betaII-Li₂MnSiO₄ by DFT (r2SCAN) -> flatness of the crystal's equilibrium form 1.73, surface area fraction of the dominant form on the equilibrium crystal shape 37 %, area-weighted mean surface energy from the Wulff construction 0.85 J/m2
BaFeF5 (space group P212121) by r2SCAN+rVV10 -> modulus of rigidity 26 GPa, Young's modulus of elasticity 67 GPa
cubic O3 Ra1 Zr1 (space group Pm3̄m) by DFT (r2SCAN) -> net spin moment 0.0 Bohr magnetons per atom
trigonal Al5 Co6 Fe1 (space group P3̄m1) by DFT (r2SCAN) -> mean energy for a set of vacant lattice sites 1.43 eV
YSeS (space group Immm) by DFT (r2SCAN) -> ΔE_f -1.9 eV/atom
orthorhombic Ga1 N1 Nb3 (space group Cmcm) by DFT (r2SCAN) -> calculated band gap 0.0 eV
scheelite-type BaWO₄, start: r²SCAN by G₀W₀@r2SCAN -> minimum direct G0W0 band gap (r2SCAN starting point) 7.42 eV, smallest vertical gap minus band gap by single-shot GW on r2SCAN orbitals 0.06 eV
rhombohedral ordered Zr₀.₅Ti₀.₅N (space group R3̄m), (101̄4) face by the study of adsorption in HSE06+D4 (starting from r2SCAN's structures) -> H adsorption energy (HSE06+D4) -0.22 eV, S adsorption energy (HSE06+D4) -1.71 eV, HSE06-D4 adsorption energy of H relative to that of S 1.49 eV